{"formula": "missing O atom at the (010) 180° domain wall of ferroelectric orthorhombic ZrO2 (space group Pca2₁)", "case": "reversal of the tetragonal pattern with no offset of the polar layers, giving a local Pbca motif, +2 charge state, defect at (0.25, 0.25, 0.25) referred to the nonpolar parent lattice, oxygen site with 4-fold coordination, wall coverage of one defect per 54 Å²", "xc": "LDA on r2SCAN+rVV10 geometries", "remark": "not checked against measurements; uncorrected for its images' field, which can attract the wall", "defect–domain-wall binding energy (positive = attractive) [eV]": -0.002, "energy difference between the two domains (absolute value) [eV]": 0.002}
{"formula": "aqueous oxidation of the Si-Si bond of SiH(SiH3)2-SiH3 (a cluster model of silicon) by peracetic acid with HF", "case": "one-step oxidation mechanism, with 3 additional explicit waters, etchant as a preformed complex at 1 M", "xc": "PBE0-D3(BJ)/SMD//B3LYP-D4", "remark": "this method missed its lab check; the change with temperature is unreliable", "log10 of the per-bond transition state theory rate in s⁻¹ at 80 °C with 1 M preformed etchant complex": -4.5}
{"formula": "N2 adspecies on the Al termination of Al3Ti(110)", "xc": "r2SCAN+rVV10//rev-vdW-DF2", "remark": "the same calculation in rev-vdW-DF2 missed its lab check", "E_ads (negative if bound) [eV]": -0.68, "E_f (vs. NH3(g), H2(g)) [eV]": 1.31}
{"formula": "SO2 adsorbed on Ru(0001), with a full layer of H in fcc hollows", "case": "coverage 0.99 per nm², intact", "xc": "r2SCAN+rVV10", "remark": "a bond of the surface opens", "q_ads (Bader, net) [e]": -0.54, "ΔWF on adsorption [eV]": 0.64}
{"formula": "Zn and Zr co-doped wurtzite AlN (16.7% and 16.7% of cation sites, respectively)", "case": "(0001) film, in-plane biaxial strain +1%, a single quasi-random Al32Zn8Zr8N48 configuration", "xc": "LDA", "remark": "not checked against measurements", "open-circuit longitudinal sound velocity along the c axis [km/s]": 8.11}
{"formula": "one Na atom on free-standing monolayer 1T-PtSe2 with one Se vacancy in the upper face", "case": "at the transition state for passing through", "xc": "r2SCAN+rVV10", "sheet distortion energy (E_dist) [eV]": 3.65}
{"formula": "low-density amorphous InGaZnO4 (4.75 g/cm³)", "case": "O atom (bonded to 2 In and 1 Ga; 2.63 Å from the defect) at an O vacancy (charge +2; the missing O was bonded to 2 In and 1 Ga; nearest metals Ga at 1.7 Å, In at 2.5 Å, In at 2.7 Å, Zn at 3.1 Å and In at 3.4 Å)", "xc": "HSE06 on r2SCAN geometries", "remark": "such values missed their lab check; a learned potential made the glass", "¹⁷O C_Q [MHz]": 5.54}
{"formula": "bcc Mo(110) / bcc W(110) junction", "case": "bottom → top, ε_max = 0.3%, close-packed rows ∥", "xc": "r2SCAN", "remark": "an idealized interface", "interface distance d_int between the bottom Mo and top W slabs [angstrom]": 2.23, "minimum interatomic distance d_min between the lower Mo slab and the upper W slab [angstrom]": 2.73}
{"formula": "monoclinic HfO2", "sg": "P21/c", "case": "C on O's site, on the O site with 3 Hf neighbours at a mean 2.08 Å, net spin 1 μB at charge +5 and 0 μB at charge +4", "xc": "HSE06", "remark": "it has rearranged away from the named sites; one charge is never the lowest (negative U); such values missed their lab check", "relaxation energy in charge state +4, from the equilibrium geometry of charge state +5 [eV]": 2.93}
{"formula": "amorphous In2O3", "case": "O atom (bonded to 4 In; 3.00 Å from the defect) at an O vacancy (charge 0; the missing O was bonded to 4 In; nearest metals In at 1.8 Å, In at 2.0 Å, In at 2.6 Å, In at 3.0 Å and In at 3.7 Å)", "xc": "LAK on r2SCAN geometries", "remark": "such values missed their lab check; a learned potential made the glass; it may ionize in a larger cell", "¹⁷O C_Q [MHz]": 3.50}
{"formula": "(001) face of silicon (2×1 structure, rest of the surface covered with H)", "case": "band of the rock of BH2 bonded to Ge and Si (mixed with the twist of BH2 bonded to Ge and Si; one mode per cell) at the reacting site after the step B2H6(g) → BH3* + BH3(g) (at the two atoms of one dimer (bare Si and bare Ge)), simulation cell of 2.4 nm²", "xc": "PBEsol", "remark": "the product may have lower forms", "harmonic frequency [cm-1]": 571}
{"formula": "the reaction Ti(NH2)CpCl3* → Ti(NH2)CpCl2* + Cl* on N/Ti-terminated TiN(100)", "xc": "r2SCAN+rVV10//rev-vdW-DF2", "remark": "the same calculation in rev-vdW-DF2 missed its lab check", "forward barrier Ea,fwd, referenced to the adsorbed reactant [eV]": 0.76}
{"formula": "reactant complex of the gas-phase protolysis Ru(dmpd)2 + HCOOH → Ru(HCOO)(dmpd) + Hdmpd", "case": "singlet; Hdmpd: 2,4-dimethyl-1,3-pentadiene, dmpd: 2,4-dimethylpentadienyl", "xc": "ωB97X-D3(BJ)", "Ru–C distance (bond broken in the reaction) [angstrom]": 2.17, "MBO(Ru–C) for the bond broken during the reaction": 2.79, "H–O distance (bond broken in the reaction) [angstrom]": 0.99, "MBO(H–O) for the bond broken during the reaction": 0.84, "Ru-O bond distance (bond that forms during the reaction) [angstrom]": 3.69, "Ru–O Mayer BO (bond made in the reaction)": 0.00}
{"formula": "BaTiO3(001) slab in the tetragonal P4mm phase between two O-terminated RuO2(110) contacts held at equal potential", "case": "11 cation planes thick, ending in TiO2, rutile RuO2 strained to fit the film, abrupt single-domain model, planes counted from the interface that the polarization points away from", "xc": "r2SCAN+rVV10", "remark": "not checked against measurements", "DOS at the Fermi level in cation layer 7 [per eV per cation]": 7.7e-05, "DOS at the Fermi level in cation layer 8 [per eV per cation]": 1.8e-05, "DOS at the Fermi level in cation layer 9 [per eV per cation]": 0.0011, "DOS at the Fermi level in cation layer 10 [per eV per cation]": 0.00098, "DOS at the Fermi level in cation layer 11 [per eV per cation]": 0.066}
{"formula": "gas-phase dissociation Cu(acac)(N2) → Cu(N2) + acac", "case": "acac: acetylacetonato", "xc": "r2SCAN-D4//ωB97X-D3(BJ)", "remark": "not checked against measurements; a ligand is only loosely held, with no true bond", "BDE(0 K) [eV]": 4.61}
{"formula": "aluminum", "sg": "Fm-3m", "case": "(221) slab, vicinal to (111), no surface reconstruction", "experiment": "Al (fcc, Fm-3m): mean surface energy = 1.14 J/m²", "xc": "LDA on rescaled PBEsol geometries", "remark": "not checked against measurements", "surface energy γ [J m-2]": 1.12}
{"formula": "β-gallium oxide", "case": "Te_O center, O sublattice position coordinated by 3 Ga atoms, mean separation 1.91 Å, total spin magnetization 0 μB (charge state +2), 1 μB (charge state +1)", "xc": "HSE06", "remark": "a lower electronic state was found; one charge is never the lowest (negative U); such values missed their lab check", "relaxation energy in charge state +2, from the equilibrium geometry of charge state +1 [eV]": 1.78, "relaxation energy in charge state +1, from the equilibrium geometry of charge state +2 [eV]": 1.80}
{"formula": "dried non-crystalline SiO2 with strained, surface-exposed Si and free OH at an areal density of 1.4 nm⁻²", "case": "reacted Mo(NMe2)4 (split into C6H18MoN3 (on O) and C2H6N (on Si)), surface coverage 0.69 nm⁻²", "xc": "r2SCAN on r2SCAN+rVV10 geometries", "remark": "one small patch, and a learned potential made the glass; the surface is metastable, as it has a lower form; other products may be lower", "adsorption-induced vacuum level shift ΔE_vac (relative to the surface without adsorbate) [eV]": -0.65}
{"formula": "clean p(2×2)-reconstructed Ge(100) surface with asymmetric (buckled) dimers after uptake of 4.7 F atoms/nm²", "case": "cell area 1.28 nm²", "xc": "HSE06//r2SCAN+rVV10", "remark": "r2SCAN+rVV10 missed its lab check on level shifts", "valence band maximum of the slab relative to vacuum [eV]": -6.93, "E_CBM − E_vac of the slab [eV]": -5.71}
{"formula": "clean (010)-oriented NiSi surface (Pnma convention, b shorter than a and c)", "case": "surface Si atom (bonded to 4 Ni and Si, and to Si of the adsorbate; 0.1 Å above the adsorbate-free surface's top heavy atom) beside reacted Si2Cl6 (split into Cl4Si2 (on Ni and Si) and 2 × Cl (on Si)), surface coverage 0.89 nm⁻²", "xc": "r2SCAN+rVV10", "remark": "the thin slab distorts; the surface is metastable, as it has a lower form; other products may be lower", "shortest Si–Ni bond length [angstrom]": 2.27, "d_max(Si–Ni) [angstrom]": 2.37, "length of the Si–Si bond [angstrom]": 2.53, "distance from Si to the bonded Si atom of the adsorbate [angstrom]": 2.36}
{"formula": "third transition state in the aqueous cleavage of the Ge-O bond of GeCl3-OGeH3 (a cluster model of GeO2) by water", "case": "3 further explicit waters, in pure water, associative path; at this point: H transfer", "xc": "ωB97M-V/SMD//B3LYP-D4", "Wiberg bond order (WBO) of the germanium–oxygen bond to the leaving group": 0.53, "q_IAO(central Ge) [e]": 1.28, "net atomic charge of the leaving O from IAO population analysis [e]": -0.84}
{"formula": "an isolated pair of neutral P and Cs atoms", "case": "lowest electronic state found, the interaction energy over the bare nuclei's repulsion", "xc": "scalar-relativistic r2SCAN", "remark": "not checked against measurements", "Coulomb screening function at an internuclear distance of 0.6 Å": 0.0449, "Coulomb screening function at an internuclear distance of 0.7 Å": 0.0317, "Coulomb screening function at an internuclear distance of 0.8 Å": 0.0231, "Coulomb screening function at an internuclear distance of 0.9 Å": 0.0175, "Coulomb screening function at an internuclear distance of 1 Å": 0.0136, "Coulomb screening function at an internuclear distance of 1.1 Å": 0.0104}
{"formula": "2V_Se (adjacent, same sublayer) in free-standing monolayer 1T-HfSe2", "xc": "r2SCAN+rVV10", "remark": "a shallow level, mostly set by the cell's size; depends on the cell's size; such values missed their lab check", "charge-state transition level (0/+) referenced to the VBM [eV]": 0.76, "charge-state transition level (0/+) under the CBM [eV]": 0.20, "(+1/0) transition level referenced to vacuum [eV]": -5.14}
{"formula": "gaseous Mo(NtBu)Me2⁻", "case": "doublet, anion of: (tert-butylimido)dimethylmolybdenum", "xc": "ωB97X-D3(BJ)", "remark": "a ground state's spin is unsure", "r(Mo-N) [angstrom]": 1.725, "Mo–C interatomic distance (central atom to ligand) [angstrom]": 2.169, "C-Mo-C bond angle [deg]": 122, "min ∠C-Mo-N [deg]": 118, "largest ∠C–Mo–N [deg]": 121}
{"formula": "the aqueous reaction H2O + GeH2(SiH3)2 → GeH2(OH)(SiH3) + SiH4", "case": "undissociated molecules at 1 mol/L in pure water, no explicit solvent", "xc": "ωB97M-V/SMD//B3LYP-D4", "remark": "checked against only a few measurements", "G(products) − G(reactants) at 25 °C [kJ mol⁻¹]": -3.8, "ΔE_elec of reaction [kJ mol⁻¹]": 14.4}
{"formula": "reaction of adsorbed TiHCl3 with adsorbed H to give adsorbed TiCl3 and adsorbed H2 on Al-terminated γ-TiAl(110)", "xc": "harmonic transition-state theory on r2SCAN+rVV10//rev-vdW-DF2", "remark": "the same calculation in rev-vdW-DF2 missed its lab check on barriers; the energy of spin polarization is rev-vdW-DF2's; the saddle is only one stage's, and another may be higher; DFT didn't follow the whole path; the slab's lower magnetic state isn't used", "log10 kb (s⁻¹ per site, unit coverages) at 300 °C": 7.0}
{"formula": "the gas-phase protolysis SnCl4 + HI → SnCl3I + HCl", "xc": "ωB97X-D3(BJ)", "Sn–Cl interatomic distance for the bond that reacts in the first reactant [angstrom]": 2.28, "Mayer's bond order for the reacting tin-chlorine bond in the first-listed reactant": 1.04, "atomic charge of Sn in the first reactant from Hirshfeld population analysis [e]": 0.56, "R_H–I (reacting bond in reactant 2) [angstrom]": 1.61, "Mayer bond order of the second reactant's reacting hydrogen–iodine bond": 0.99}
{"formula": "layered hexagonal (held flat) Al0.67Sc0.33N with B on 8.33% of the cation sites", "case": "clamped to the wurtzite phase's (0001) plane at -3% biaxial strain, one quasi-random Al28Sc16B4N48 cell", "xc": "r2SCAN", "remark": "not checked against measurements", "a lattice parameter [angstrom]": 3.150, "lattice constant c [angstrom]": 4.942}
{"formula": "wurtzite AlN with Zn on 8.33% of the cation sites and Sn on 8.33% of the cation sites", "case": "stress-free, one quasi-random Al40Zn4Sn4N48 cell", "xc": "LDA", "remark": "not checked against measurements", "a lattice parameter [angstrom]": 3.130, "lattice constant c [angstrom]": 5.019}
{"formula": "H-terminated 4H-SiC(000-1) (except at the reaction site)", "case": "reaction H(g) + F* → HF(g) (abstraction by a radical) at a surface C atom, H on an adjacent C atom, 0.98 nm² surface cell", "xc": "RPBE//r2SCAN+rVV10", "remark": "r2SCAN+rVV10 missed its lab check on barriers", "activation energy from the adsorbed state [eV]": 0.40, "transition-state energy relative to the separated reactants [eV]": 0.46, "ΔE‡_rev (adsorbed products → TS) [eV]": 2.50, "overall energy barrier including desorption (largest rise from any state to a subsequent one) [eV]": 0.46}
{"formula": "O-bound tris(dimethylamido)molybdenum fragment from the reaction of Mo(NMe2)4 with surface O-H (byproduct HNMe2) on amorphous Al2O3 having 7.2 OH per nm²", "case": "H2 adsorbed, 1.11 nm² slab cell, gas phase at 10 Pa", "xc": "transition-state theory on ωB97M-V//r2SCAN+rVV10", "remark": "not checked against measurements; a structure isn't fully relaxed; its electronic state is in doubt; one patch of a glass that a learned potential made; the precursor's own reaction is doubtful; the slab has a lower form", "log10 of the equilibrium fractional coverage by the intact molecule at 250 °C, ignoring reactions": -8.7}
{"formula": "loss of one I atom from adsorbed SiFI to the surface, forming SiF* and I*, on Si-terminated TaSi2(10-12)", "xc": "harmonic transition-state theory on r2SCAN+rVV10//rev-vdW-DF2", "remark": "the same calculation in rev-vdW-DF2 missed its lab check on barriers; the surface itself rearranges", "log10 kb (s⁻¹ per site, unit coverages) at 300 °C": 4.1}